Computed values

gas-phase reaction MoO2Br2 → MoO2Br + Br by PBE0-D3(BJ) -> Mo-Br distance to the leaving ligand in the reactant 2.392 Å, total Wiberg-Mayer bond order to the leaving ligand 0.88, relaxed force constant of the bond that breaks 239 N/m, Bader charge on the leaving ligand in the reactant -0.43 e, electronic dissociation energy to unrelaxed fragments 379 kJ/mol